formula; space group; case; method; result
Ba2ZrSnO6; P4/mmm; N substituting for O (next to 2 Sn), 8.33% N; DFT-LDA; "total magnetic moment per cell 1 Bohr magnetons; largest local spin magnetic moment μ_spin 0.598 Bohr magnetons"
BaPtSb; P-6m2; (11-20) surface, 6.8 Å film; DFT (PBEsol); "avg. NN distance rNN 2.867 Å; z_max − z_min of the slab's atomic positions 4.782 Å; minimum interatomic distance 2.565 Å"